Ga4BSb5 (space group Imm2) | r²SCAN (remark: without LO-TO splitting) | highest-frequency Γ mode without LO–TO splitting: 526 cm^-1
BiAuCa2 (space group #225), -2.25% biaxial strain in the (001) plane | r²SCAN | mean atomic volume: 26 Å^3/atom